First-principles data

a-InGaZnO$_{4}$ (cooling rate 3 K/ps), Ga atom (bonded to 4 O; 2.43 Å from the defect) at interstitial H (charge -1; as a hydroxyl; nearest metals Ga at 2.4 Å, Ga at 2.4 Å, In at 2.6 Å, In at 2.7 Å and In at 2.9 Å)
functional: LAK on r2SCAN geometries
remark: such values missed their lab check; a learned potential made the glass; metals trap two of the electrons, and in HSE06 such forms are almost never as stable as charge +1
⁷¹Ga quadrupolar coupling constant C_Q: 7.5 MHz